DFT results

Formula	Case	Method	Remark	Reaction energy of the conversion [eV]
clean CuO(111) slab	reaction Cu* + ZrCl4(g) → [1 Zr in Cu's place, with 2 Cl adsorbed]* + CuCl2(g) at a top Cu atom (originally bonded to 3 O), periodic surface cell, 1.39 nm² in area	rev-vdW-DF2//r2SCAN+rVV10	not checked against measurements; a lower magnetic state may exist; its electronic state is in doubt; r2SCAN+rVV10 distorts this crystal's cell	-0.85
bare Cu2O(111)	reaction Cu* + TaCl5(g) → [1 Ta in Cu's place, with 4 Cl adsorbed]* + CuCl(g) at a top Cu atom (originally bonded to 1 O), 1.24 nm² cell	r2SCAN+rVV10	not checked against measurements; a state may be metastable; another spin state is close in energy; its electronic state is in doubt; the new atom lies far from the old one's site	-1.41
bare rutile TiO2(110)	reaction Ti* + SiBr4(g) → [1 Si in Ti's place]* + TiBr4(g) at a top Ti atom (originally bonded to 5 O), 1.15 nm² cell	r2SCAN+rVV10	not checked against measurements; sensitive to the slab's thickness	-0.48
clean CaO(100) slab	reaction Ca* + Ga(CH3)3(g) → [1 Ga in Ca's place, with 1 CH3 adsorbed]* + Ca(CH3)2(g) at a top Ca atom (originally bonded to 5 O), periodic surface cell, 1.37 nm² in area	RPBE//r2SCAN+rVV10	not checked against measurements	4.22